DFT results

| Compound | Symmetry | Case | Method | Remark | Result |
|---|---|---|---|---|---|
| α-quartz silica | P3₂21, #154 | Hf_Si–Cuᵢ, most favourable atomic arrangement for each defect charge | HSE06 | not checked against measurements | relaxation volume at charge +1, Fermi level at the top of the valence band 27.8 Å³; relaxation volume for q = +1, EF at the CBM 44.7 Å³; formation energy shift per percent of tensile biaxial (001) strain, q = +1, at EF = EV -115 meV/%; lowest slope of formation energy vs. tensile strain among defect orientations, uniaxial stress along [100], charge +1, Fermi level at the valence band maximum -85 meV/%; max ∂E_form/∂ε for [100] uniaxial stress, tension positive, maximum taken over orientations, charge state q = +1, εF = VBM 2 meV/% |
| AlN (aluminum nitride) | - | Sc_Al–Va_N, most favourable atomic arrangement for each defect charge | r2SCAN | not checked against measurements | V_rel (q = 0) 4.7 Å³; dE_f/dε for biaxial strain in the (001) plane, tension positive, q = 0 -172 meV/%; strain derivative of the defect formation energy for uniaxial stress along [100] (tensile strain positive), charge state 0, minimum over defect orientations -99 meV/%; highest slope of formation energy vs. tensile strain among defect orientations, uniaxial stress along [100], charge 0 -43 meV/% |